{"compound": "BaCu2Se2", "space_group": "P-3m1", "system": "(11-20) slab, 10.4 Å thick", "method": "MS-B86bl", "electron affinity [eV]": 2.15}
{"compound": "Mg6Ir", "space_group": "Cmcm", "system": "neutral C interstitial, 42-atom cell, Ir-rich", "method": "PET-OMAD-S (machine-learned potential)", "formation energy [eV]": 1.36}
{"compound": "dimagnesium silicate", "space_group": "P-3m1", "system": "Mg-site Ir (Ir(Mg)) (site 1 of 2), substitution level 1/12", "method": "MS2", "net spin moment of the cell [μB]": 1, "largest spin moment on one atom [μB]": 0.804}
{"compound": "Ba3Lu2O6", "space_group": "I4/mmm", "method": "GGA-PBEsol", "lowest optical phonon at the zone centre (negative if imaginary) [cm⁻¹]": 50.52}
{"compound": "La2Fe2GeSi", "space_group": "P4mm", "system": "neutral Ge-on-Si antisite defect (Ge(Si)), pure-element reservoirs, 24-atom supercell", "method": "GGA-PBEsol", "formation energy [eV]": 0.26}
{"compound": "NiYb", "space_group": "Pnma", "method": "GGA-PBEsol", "lattice constant a [Å]": 7.226, "lattice constant b [Å]": 3.888, "lattice constant c [Å]": 5.403, "density [g/cm³]": 10.14, "mean distance to the nearest neighbour [Å]": 2.588, "shortest distance between two atoms [Å]": 2.334}
{"compound": "Mn5Si3-type Y5Si3", "system": "Si-site Na (Na(Si)), substitution level 1/12", "method": "GGA-PBEsol", "density of states within about 0.4 eV of the Fermi level [states/eV per atom]": 0.768}
{"compound": "K4CuAgSb2", "space_group": "C2/m", "method": "SevenNet-l3i5 (machine-learned potential)", "shear modulus (Hill average) [GPa]": 7.05, "Young's modulus (Hill average) [GPa]": 18.37, "highest zone-centre vibration of the computed cell [cm⁻¹]": 237.7, "energy of mixing from K2AgSb and K2CuSb in the Cmcm structure [meV/atom]": 2.996, "Poisson's ratio (Hill average)": 0.303, "longitudinal speed of sound in a polycrystal [km/s]": 2.680}
{"compound": "ZrPt2Se4Te2", "space_group": "P3m1", "system": "neutral Zr-on-Pt antisite (next to 3 Se and 3 Te), 36-atom cell", "method": "rev-vdW-DF2", "density of states within about 0.4 eV of the Fermi level [states/eV per atom]": 0.272}
{"compound": "Pt2NiAg", "space_group": "P4/mmm", "method": "PBEsol+DMFT", "largest lasting moment of a d shell in the paramagnet [μB]": 0.406, "largest instantaneous moment of a d shell [μB]": 1.070, "mass enhancement of the quasiparticles": 1.495}
{"compound": "SrRu2O6", "space_group": "P-31m", "system": "Ru-site Ni (Ni(Ru)), substitution level 1/6", "method": "r²SCAN", "lattice constant a [Å]": 5.182, "lattice constant c [Å]": 5.185, "mean distance from the doped site to its 6 nearest neighbours [Å]": 1.869, "change in volume per atom [%]": -1.923}
{"compound": "InGaBi2", "space_group": "I-42d", "system": "(110) slab, 6.9 Å thick", "method": "HSE", "calculated band gap [eV]": 0.40}
{"compound": "La4H3F9", "space_group": "Cm", "method": "PET-MAD-S 1.6 (machine-learned potential)", "remark": "doubtful: the cell and its end members may not have kept one structure", "energy of mixing from LaF3 and LaH3 in the P63/mmc structure [meV/atom]": 26.59}
{"compound": "Cs2Rh2NiS4", "space_group": "Fmmm", "method": "r²SCAN", "remark": "doubtful", "shear modulus (Hill average) [GPa]": 7.24, "Young's modulus (Hill average) [GPa]": 19.88, "Poisson's ratio (Hill average)": 0.374, "longitudinal speed of sound in a polycrystal [km/s]": 2.758, "transverse speed of sound in a polycrystal [km/s]": 1.238, "elastic Debye temperature [K]": 140.8}
{"compound": "GaAlTeSe", "space_group": "P3m1", "system": "neutral Se-on-Ga antisite defect (Se(Ga)) (next to 1 Al and 3 Te), pure-element reservoirs, 48-atom supercell", "method": "DFT-LDA", "remark": "doubtful: it includes the strain energy of another functional's geometry", "formation energy [eV]": 1.73}
{"compound": "Hg2SiS4", "space_group": "I-42m", "system": "(101) slab, 10.1 Å thick", "method": "GGA-PBEsol", "calculated smallest direct gap [eV]": 2.027}
{"compound": "Y3PTe2", "system": "(10-10)-oriented film, about 11 Å thick, orientation given in the ordered crystal's axes, with selenium in place of the outermost tellurium", "method": "r²SCAN", "work function [eV]": 3.34}
{"compound": "V4InC2Sb", "space_group": "P-6m2", "system": "In-site Zn (Zn(In)), substitution level 1/4", "method": "HSE", "substitution energy [eV]": 0.13}
{"compound": "KMnVF6", "space_group": "P312", "system": "(11-20) surface, 5.5 Å film", "method": "SevenNet-0 (machine-learned potential)", "surface energy [J/m²]": 0.41}
{"compound": "Y6Si2CI6", "space_group": "C2/m", "method": "r2SCAN+D3(BJ)", "density [g/cm³]": 4.935, "mean distance to the nearest neighbour [Å]": 2.844, "lattice constant a [Å]": 7.095, "lattice constant b [Å]": 12.29, "lattice constant c [Å]": 10.78, "β of the conventional cell [°]": 102.7}
{"compound": "dimagnesium tricarbide", "space_group": "Pnnm", "method": "GLLB-SC", "calculated band gap [eV]": 3.18}
{"compound": "La2Cl5At", "space_group": "Pm", "system": "neutral At interstitial, 32-atom cell", "method": "r²SCAN", "largest shift of a host atom [Å]": 0.694}
{"compound": "TaWMo2S8", "space_group": "Pm", "method": "GFN1-xTB (tight binding)", "remark": "doubtful: it relaxed to a cell whose proportions differ from the given one's by over 8%", "density of states within about 0.4 eV of the Fermi level [states/eV per atom]": 0.366}
{"compound": "orthorhombic AISe", "system": "(010) slab, 12.8 Å thick", "expt.": "bulk AgInSe2 (chalcopyrite, I-42d): band gap = 1.24 eV (direct)", "method": "HSE", "calculated smallest direct gap [eV]": 1.683}